Computed values

tetragonal Al5PAs2Sb2 (space group I-4m2, #119)
functional: r2SCAN
aggregate shear-wave velocity VS: 3.283 km/s
Debye characteristic temperature from elastic data: 372.0 K